Calculated properties

Formula	Space group	Case	Method	Remark	Result
ordered Si0.375Ge0.625	R3m	+3% isotropic strain within the (0001) plane	GFN1-xTB (tight binding)	-	energy relative to the unstrained cell 18.54 meV/atom; mean in-plane stress, positive in tension 3.963 GPa
Ge3SeTe2	Pmmn	+2.4% [100] uniaxial strain, lateral dimensions fixed	PET-OMat-S (machine-learned potential)	-	energy relative to the unstrained cell 3.519 meV/atom; uniaxial stress, positive in tension 1.792 GPa
PdNi2	P-3m1	+0.75% isotropic strain within the (0001) plane	MEAM (force field)	-	energy relative to the unstrained cell 1.507 meV/atom; mean in-plane stress, positive in tension 2.522 GPa
In2BSbAs2	Imm2	+0.5% uniaxial strain along [100]	PET-MAD-S 1.6 (machine-learned potential)	-	energy relative to the unstrained cell 0.036 meV/atom; uniaxial stress, positive in tension 0.160 GPa
Fe3Pd3Pt2Ni2	Pm	shear strain of +5.4% between the [100] and [010] directions	EAM (force field)	-	energy relative to the unstrained cell 9.003 meV/atom; shear stress 4.143 GPa
MgZn2O3	P3m1	+2.4% [11-20] uniaxial strain, lateral dimensions fixed	rigid-ion Morse (force field)	-	energy relative to the unstrained cell 4.030 meV/atom; uniaxial stress, positive in tension 4.509 GPa
Ruddlesden-Popper Ba2ZrO4	I4/mmm	+3% uniaxial strain along [001], other dimensions held	rigid-ion Morse (force field)	-	energy relative to the unstrained cell 8.260 meV/atom; uniaxial stress, positive in tension 4.852 GPa
Ti3IrNi3Si5	R3m	(0001)-plane biaxial strain: +2%, cell clamped out of plane	PET-OMat-S (machine-learned potential)	-	energy relative to the unstrained cell 11.18 meV/atom; mean in-plane stress, positive in tension 5.769 GPa
TaW5Mo4	P4/mmm	(001)-plane biaxial strain: +3%, cell clamped out of plane	PET-OMAD-S (machine-learned potential)	-	energy relative to the unstrained cell 50.85 meV/atom; mean in-plane stress, positive in tension 16.28 GPa
Hf2Pt2S3Se5	P3m1	-2% uniaxial strain along [1-100]	PET-MAD-S 1.6+D3(BJ) (machine-learned potential)	-	energy relative to the unstrained cell 3.042 meV/atom; uniaxial stress, positive in tension -2.212 GPa
HfSe3	Cmcm	+1% biaxial strain in the (010) plane	r2SCAN+D3(BJ)	-	energy relative to the unstrained cell 1.957 meV/atom; mean in-plane stress, positive in tension 1.330 GPa
InGaAl10N10As2	P1	+2% axial strain in the [100] direction	MACE-MPA-0 (machine-learned potential)	-	energy relative to the unstrained cell 2.602 meV/atom; uniaxial stress, positive in tension 3.311 GPa
MgCo6GaC2	Fm-3m	+3% [111] uniaxial strain, lateral dimensions fixed	DFT-PBEsol	doubtful	energy relative to the unstrained cell 9.837 meV/atom
Rb2CsNbO4	I-42m	shear strain of +4.5% between the [001] and [100] directions	PET-OMat-S+D3(BJ) (machine-learned potential)	-	energy relative to the unstrained cell 2.059 meV/atom; shear stress 0.586 GPa
CsNaCd2Sb2	P-3m1	+1.5% axial strain in the [1-100] direction	PET-MAD-S 1.6 (machine-learned potential)	-	energy relative to the unstrained cell 1.135 meV/atom; uniaxial stress, positive in tension 0.687 GPa
CoNi2Cu3Al6	Pm	+4.5% isotropic strain within the (001) plane	DFT-r2SCAN	doubtful	energy relative to the unstrained cell 34.27 meV/atom; mean in-plane stress, positive in tension 9.472 GPa
ordered ZrS0.2Se1.8	P3m1	-2% isotropic strain within the (0001) plane	PET-OMat-S+D3(BJ) (machine-learned potential)	-	energy relative to the unstrained cell 7.869 meV/atom; mean in-plane stress, positive in tension -2.692 GPa
Fe5PtPd3Ni	P4mm	(100)-plane biaxial strain: -1.5%, cell clamped out of plane	SevenNet-l3i5 (machine-learned potential)	-	energy relative to the unstrained cell 6.110 meV/atom; mean in-plane stress, positive in tension -5.011 GPa
Ga4NP2As	Cm	+1.5% axial strain in the [001] direction	PET-OMat-S (machine-learned potential)	-	energy relative to the unstrained cell 1.587 meV/atom; uniaxial stress, positive in tension 1.875 GPa
Ag4Co3IrTe8	R-3m	-2% isotropic strain within the (0001) plane	MACE-MPA-0 (machine-learned potential)	-	energy relative to the unstrained cell 6.519 meV/atom; mean in-plane stress, positive in tension -2.059 GPa
CsCl-type PdAl	-	-1% axial strain in the [111] direction	MACE-MPA-0 (machine-learned potential)	-	energy relative to the unstrained cell 0.923 meV/atom; uniaxial stress, positive in tension -2.090 GPa
Al3B4N6As	R3m	+0.8% isotropic strain within the (0001) plane	PET-MAD-S 1.6 (machine-learned potential)	-	energy relative to the unstrained cell 1.864 meV/atom; mean in-plane stress, positive in tension 4.083 GPa
WPd2Pt	I4/mmm	(001)-plane biaxial strain: +4.5%, cell clamped out of plane	EAM (force field)	-	energy relative to the unstrained cell 74.77 meV/atom; mean in-plane stress, positive in tension 14.63 GPa
Ag2SnSSe2	Cmc21	shear strain of +3.38% between the [010] and [100] directions	SOGGA	-	energy relative to the unstrained cell 1.073 meV/atom; shear stress 0.401 GPa
BaSr3O8	Fmmm	-3% uniaxial strain along [001]	PET-OMAD-S (machine-learned potential)	-	energy relative to the unstrained cell 8.689 meV/atom; uniaxial stress, positive in tension -6.202 GPa
C10H8N2	P21/c	+3% axial strain in the [001] direction	rVV10	-	energy relative to the unstrained cell 0.199 meV/atom; uniaxial stress, positive in tension 0.247 GPa
BaAg2IrF8	P2/m	+1.5% isotropic strain within the (100) plane	SevenNet-0 (machine-learned potential)	-	energy relative to the unstrained cell 1.445 meV/atom; mean in-plane stress, positive in tension 0.900 GPa
tungsten bronze K2LaNb5O15	-	-2.4% isotropic strain within the (001) plane	DFT-PBEsol	-	energy relative to the unstrained cell 17.41 meV/atom; mean in-plane stress, positive in tension -8.877 GPa
NbCr3Al2C2	P3m1	(0001)-plane biaxial strain: -3%, cell clamped out of plane	DFT-HSE06	-	energy relative to the unstrained cell 34.80 meV/atom; mean in-plane stress, positive in tension -17.01 GPa
monoclinic benzene (C6H6)	P21/c	+3% biaxial strain in the (001) plane	r2SCAN+D3(BJ)	-	energy relative to the unstrained cell 0.609 meV/atom; mean in-plane stress, positive in tension 0.346 GPa
In5AlGa2PAs7	Pm	-3% isotropic strain within the (100) plane	DFT-PBEsol	-	energy relative to the unstrained cell 17.80 meV/atom; mean in-plane stress, positive in tension -3.715 GPa
Ti4Mn3Fe	I4/mmm	-1.6% axial strain in the [001] direction	SevenNet-0 (machine-learned potential)	-	energy relative to the unstrained cell 2.867 meV/atom; uniaxial stress, positive in tension -4.225 GPa